Simulation summary

Within PBEsol (partly with r²SCAN force constants) + T-matrix and Boltzmann transport, Na substituting for Ga in zinc-blende GaSb [F-43m] (charge -2, Na relaxed off the site, like an interstitial beside a vacancy, no free-carrier scattering, 1e20 defects/cm³) (remark: the same calculation in r2SCAN missed its lab check on dopants that give free carriers; from a small supercell, whose images affect the defect strongly; the host's gap nearly or wholly closes in this functional) is found to have an average phonon-defect scattering rate at 0.5 THz due to the mass difference only of 0.010 ns⁻¹, an average phonon-defect scattering rate at 1 THz due to the mass difference only of 0.23 ns⁻¹, an average phonon-defect scattering rate at 1.5 THz due to the mass difference only of 3.7 ns⁻¹, an average phonon-defect scattering rate at 2 THz due to the mass difference only of 10 ns⁻¹ and an average phonon-defect scattering rate at 3 THz due to the mass difference only of 1.6 ns⁻¹. Ti substituting for Ga in zinc-blende GaAs (charge -1, 2 unpaired electrons, no free-carrier scattering, 1e20 defects/cm³) was studied in r²SCAN + T-matrix and Boltzmann transport (remark: this method missed its lab check on dopants that give free carriers; leaves out scattering by the defect's spin or reorientation), where its average phonon-defect scattering rate at 0.5 THz due to the mass difference only equals 0.0011 ns⁻¹, its average phonon-defect scattering rate at 1 THz due to the mass difference only equals 0.020 ns⁻¹, its average phonon-defect scattering rate at 1.5 THz due to the mass difference only equals 0.15 ns⁻¹, its average phonon-defect scattering rate at 2 THz due to the mass difference only equals 1.0 ns⁻¹, its average phonon-defect scattering rate at 3 THz due to the mass difference only equals 5.4 ns⁻¹ and its average phonon-defect scattering rate at 4 THz due to the mass difference only equals 0.88 ns⁻¹. Within PBEsol (partly with r²SCAN force constants) + T-matrix and Boltzmann transport, Cr substituting for Mg in rock-salt MgO (neutral, 4 unpaired electrons, 1e20 defects/cm³) (remark: the same calculation in r2SCAN missed its lab check; leaves out scattering by the defect's spin or reorientation; sensitive to a small gap between the defect's levels) is found to have an average phonon-defect scattering rate at 2 THz due to the mass difference only of 0.15 ns⁻¹, an average phonon-defect scattering rate at 3 THz due to the mass difference only of 0.99 ns⁻¹, an average phonon-defect scattering rate at 4 THz due to the mass difference only of 4.9 ns⁻¹, an average phonon-defect scattering rate at 6 THz due to the mass difference only of 95 ns⁻¹, an average phonon-defect scattering rate at 8 THz due to the mass difference only of 37 ns⁻¹ and an average phonon-defect scattering rate at 12 THz due to the mass difference only of 16 ns⁻¹. Si substituting for N in α-GaN (neutral, 1 unpaired electron, 1e20 defects/cm³) was studied in HSE06 (partly with r²SCAN force constants) + T-matrix and Boltzmann transport (remark: the same calculation in r2SCAN missed its lab check; leaves out scattering by the defect's spin or reorientation; the change in the bonds probably reaches beyond the atoms calculated; from a small supercell, whose images affect the defect strongly), where its average phonon-defect scattering rate at 1 THz due to the mass difference only equals 0.0017 ns⁻¹, its average phonon-defect scattering rate at 1.5 THz due to the mass difference only equals 0.0087 ns⁻¹, its average phonon-defect scattering rate at 2 THz due to the mass difference only equals 0.028 ns⁻¹, its average phonon-defect scattering rate at 3 THz due to the mass difference only equals 0.14 ns⁻¹, its average phonon-defect scattering rate at 4 THz due to the mass difference only equals 0.58 ns⁻¹ and its average phonon-defect scattering rate at 6 THz due to the mass difference only equals 0.82 ns⁻¹. Within r²SCAN + T-matrix and Boltzmann transport, Na substituting for C in zinc-blende SiC (charge +2, 1 unpaired electron, Na relaxed off the site, no free-carrier scattering, 1e20 defects/cm³) (remark: this method missed its lab check on dopants that give free carriers; leaves out scattering by the defect's spin or reorientation; rough, as an atom is too loosely held to be harmonic) is found to have an average phonon-defect scattering rate at 2 THz due to the mass difference only of 0.010 ns⁻¹, an average phonon-defect scattering rate at 3 THz due to the mass difference only of 0.055 ns⁻¹, an average phonon-defect scattering rate at 4 THz due to the mass difference only of 0.19 ns⁻¹, an average phonon-defect scattering rate at 6 THz due to the mass difference only of 1.3 ns⁻¹, an average phonon-defect scattering rate at 8 THz due to the mass difference only of 6.8 ns⁻¹ and an average phonon-defect scattering rate at 12 THz due to the mass difference only of 6.2 ns⁻¹. H substituting for N in B1 N1 [F-43m] (neutral, H relaxed off the site, 1e20 defects/cm³) was studied in HSE06 (partly with r²SCAN force constants) + T-matrix and Boltzmann transport (remark: the same calculation in r2SCAN missed its lab check; from a small supercell, whose images affect the defect strongly; rough, as a distortion around the defect is nearly unstable), where its average phonon-defect scattering rate at 3 THz due to the mass difference only equals 0.022 ns⁻¹, its average phonon-defect scattering rate at 4 THz due to the mass difference only equals 0.068 ns⁻¹, its average phonon-defect scattering rate at 6 THz due to the mass difference only equals 0.33 ns⁻¹, its average phonon-defect scattering rate at 8 THz due to the mass difference only equals 1.0 ns⁻¹, its average phonon-defect scattering rate at 12 THz due to the mass difference only equals 4.4 ns⁻¹ and its average phonon-defect scattering rate at 16 THz due to the mass difference only equals 16 ns⁻¹. Within r²SCAN + T-matrix and Boltzmann transport, Fe substituting for Ga in ZnInGaO4 (zinc indium gallium oxide) [R3m] (ordered model, neutral, 5 unpaired electrons, 1e20 defects/cm³) (remark: this method missed its lab check; leaves out scattering by the defect's spin or reorientation; the real, disordered material conducts heat much less well) is found to have an average phonon-defect scattering rate at 1.5 THz due to the mass difference only of 0.021 ns⁻¹. Within r²SCAN + T-matrix and Boltzmann transport, As substituting for In in zinc-blende InP [F-43m] (charge +1, 1 unpaired electron, no free-carrier scattering, 1e20 defects/cm³) (remark: this method missed its lab check on dopants that give free carriers; leaves out scattering by the defect's spin or reorientation) is found to have an average phonon-defect scattering rate at 0.5 THz due to the mass difference only of 0.0062 ns⁻¹, an average phonon-defect scattering rate at 1 THz due to the mass difference only of 0.13 ns⁻¹, an average phonon-defect scattering rate at 1.5 THz due to the mass difference only of 1.1 ns⁻¹, an average phonon-defect scattering rate at 2 THz due to the mass difference only of 8.3 ns⁻¹ and an average phonon-defect scattering rate at 3 THz due to the mass difference only of 36 ns⁻¹. Within r²SCAN + T-matrix and Boltzmann transport, Ga substituting for Be in wurtzite BeO (charge -1, no free-carrier scattering, 1e20 defects/cm³) (remark: this method missed its lab check on dopants that give free carriers) is found to have an average phonon-defect scattering rate at 3 THz due to the mass difference only of 3.8 ns⁻¹, an average phonon-defect scattering rate at 4 THz due to the mass difference only of 22 ns⁻¹, an average phonon-defect scattering rate at 6 THz due to the mass difference only of 390 ns⁻¹, an average phonon-defect scattering rate at 8 THz due to the mass difference only of 100 ns⁻¹, an average phonon-defect scattering rate at 12 THz due to the mass difference only of 51 ns⁻¹ and an average phonon-defect scattering rate at 16 THz due to the mass difference only of 64 ns⁻¹. Within HSE06 (partly with r²SCAN force constants) + T-matrix and Boltzmann transport, Si substituting for Zn in zinc-blende ZnTe (neutral, Si relaxed off the site, like an interstitial beside a vacancy, 1e20 defects/cm³) (remark: the same calculation in r2SCAN missed its lab check) is found to have an average phonon-defect scattering rate at 0.5 THz due to the mass difference only of 0.0080 ns⁻¹, an average phonon-defect scattering rate at 1 THz due to the mass difference only of 0.19 ns⁻¹, an average phonon-defect scattering rate at 1.5 THz due to the mass difference only of 2.4 ns⁻¹ and an average phonon-defect scattering rate at 2 THz due to the mass difference only of 10 ns⁻¹. Within PBEsol (partly with r²SCAN force constants) + T-matrix and Boltzmann transport, Al substituting for Zn in sphalerite ZnSe (charge +1, no free-carrier scattering, 1e20 defects/cm³) (remark: the same calculation in r2SCAN missed its lab check on dopants that give free carriers) is found to have an average phonon-defect scattering rate at 0.5 THz due to the mass difference only of 0.0068 ns⁻¹, an average phonon-defect scattering rate at 1 THz due to the mass difference only of 0.14 ns⁻¹, an average phonon-defect scattering rate at 1.5 THz due to the mass difference only of 1.3 ns⁻¹, an average phonon-defect scattering rate at 2 THz due to the mass difference only of 9.1 ns⁻¹ and an average phonon-defect scattering rate at 3 THz due to the mass difference only of 33 ns⁻¹. A substitutional I atom in diamond cubic Si [Fd-3m] (charge +2, 1 unpaired electron, no free-carrier scattering, 1e20 defects/cm³) was studied in HSE06 (partly with r²SCAN force constants) + T-matrix and Boltzmann transport (remark: the same calculation in r2SCAN missed its lab check on dopants that give free carriers; leaves out scattering by the defect's spin or reorientation; from a small supercell, whose images affect the defect strongly), where its average phonon-defect scattering rate at 1 THz due to the mass difference only equals 0.39 ns⁻¹, its average phonon-defect scattering rate at 1.5 THz due to the mass difference only equals 2.7 ns⁻¹, its average phonon-defect scattering rate at 2 THz due to the mass difference only equals 16 ns⁻¹, its average phonon-defect scattering rate at 3 THz due to the mass difference only equals 330 ns⁻¹, its average phonon-defect scattering rate at 4 THz due to the mass difference only equals 87 ns⁻¹ and its average phonon-defect scattering rate at 6 THz due to the mass difference only equals 63 ns⁻¹. Ru substituting for In in bixbyite In2O3 [Ia-3] (S6-symmetric In site, charge +2, 3 unpaired electrons, no free-carrier scattering, 1e20 defects/cm³) was studied in PBEsol (partly with r²SCAN force constants) + T-matrix and Boltzmann transport (remark: the same calculation in r2SCAN missed its lab check on dopants that give free carriers; leaves out scattering by the defect's spin or reorientation; the change in the bonds probably reaches beyond the atoms calculated), where its average phonon-defect scattering rate at 0.5 THz due to the mass difference only equals 0.00024 ns⁻¹, its average phonon-defect scattering rate at 1 THz due to the mass difference only equals 0.0040 ns⁻¹, its average phonon-defect scattering rate at 1.5 THz due to the mass difference only equals 0.022 ns⁻¹, its average phonon-defect scattering rate at 2 THz due to the mass difference only equals 0.086 ns⁻¹, its average phonon-defect scattering rate at 3 THz due to the mass difference only equals 1.5 ns⁻¹ and its average phonon-defect scattering rate at 4 THz due to the mass difference only equals 1.6 ns⁻¹. Within r²SCAN + T-matrix and Boltzmann transport, Fe substituting for Sn in tetragonal rutile SnO2 (charge -1, 5 unpaired electrons, no free-carrier scattering, 1e20 defects/cm³) (remark: this method missed its lab check on dopants that give free carriers; leaves out scattering by the defect's spin or reorientation) is found to have an average phonon-defect scattering rate at 1.5 THz due to the mass difference only of 0.21 ns⁻¹, an average phonon-defect scattering rate at 2 THz due to the mass difference only of 0.72 ns⁻¹, an average phonon-defect scattering rate at 3 THz due to the mass difference only of 4.5 ns⁻¹, an average phonon-defect scattering rate at 4 THz due to the mass difference only of 22 ns⁻¹, an average phonon-defect scattering rate at 6 THz due to the mass difference only of 42 ns⁻¹ and an average phonon-defect scattering rate at 8 THz due to the mass difference only of 36 ns⁻¹. Within PBEsol (partly with r²SCAN force constants) + T-matrix and Boltzmann transport, P on Si's site in beta-Si3N4 [P63/m] (charge -3, P relaxed off the site, like an interstitial beside a vacancy, no free-carrier scattering, 1e20 defects/cm³) (remark: the same calculation in r2SCAN missed its lab check on dopants that give free carriers; this method makes the pure crystal's conductivity far too high) is found to have an average phonon-defect scattering rate at 2 THz due to the mass difference only of 0.0017 ns⁻¹, an average phonon-defect scattering rate at 3 THz due to the mass difference only of 0.011 ns⁻¹, an average phonon-defect scattering rate at 4 THz due to the mass difference only of 0.026 ns⁻¹, an average phonon-defect scattering rate at 6 THz due to the mass difference only of 0.21 ns⁻¹, an average phonon-defect scattering rate at 8 THz due to the mass difference only of 0.62 ns⁻¹ and an average phonon-defect scattering rate at 12 THz due to the mass difference only of 0.85 ns⁻¹. Au substituting for Hf in monoclinic HfO2 (charge -3, Au relaxed off the site, like an interstitial beside a vacancy, no free-carrier scattering, 1e20 defects/cm³) was studied in HSE06 (partly with r²SCAN force constants) + T-matrix and Boltzmann transport (remark: the same calculation in r2SCAN missed its lab check on dopants that give free carriers; the host's anharmonic force constants fit less well than usual), where its average phonon-defect scattering rate at 1.5 THz due to the mass difference only equals 0.015 ns⁻¹, its average phonon-defect scattering rate at 2 THz due to the mass difference only equals 0.059 ns⁻¹, its average phonon-defect scattering rate at 3 THz due to the mass difference only equals 0.57 ns⁻¹, its average phonon-defect scattering rate at 4 THz due to the mass difference only equals 1.4 ns⁻¹, its average phonon-defect scattering rate at 6 THz due to the mass difference only equals 1.6 ns⁻¹ and its average phonon-defect scattering rate at 8 THz due to the mass difference only equals 0.52 ns⁻¹. Si on O's site in beta-Ga2O3 [C2/m] (threefold (two tetrahedral Ga neighbors) O site, neutral, Si relaxed off the site, 1e20 defects/cm³) was studied in r²SCAN + T-matrix and Boltzmann transport (remark: this method missed its lab check), where its average phonon-defect scattering rate at 1.5 THz due to the mass difference only equals 0.011 ns⁻¹, its average phonon-defect scattering rate at 2 THz due to the mass difference only equals 0.042 ns⁻¹, its average phonon-defect scattering rate at 3 THz due to the mass difference only equals 0.22 ns⁻¹, its average phonon-defect scattering rate at 4 THz due to the mass difference only equals 0.85 ns⁻¹ and its average phonon-defect scattering rate at 6 THz due to the mass difference only equals 15 ns⁻¹.